First-principles data

With GW (G0W0@r2SCAN), we obtain for the neutral bromine vacancy (site 2 of 3) in BiSr₄Br₅ (space group C2/m, no. 12) (30-atom simulation cell) a calculated widest gap near the Fermi level of 1.428 eV and a calculated gap between filled and empty levels of 1.428 eV.